Q: What does r²SCAN+rVV10 give for monolayer arsenene on NbSe2?
A: The unrelaxed interfacial cleavage energy is 0.306 J m⁻², the height of the monolayer above the substrate surface is 3.224 Å, the work function Φ of the contact is 5.802 eV and the shift of the vacuum level caused by the 2D overlayer is -0.582 eV.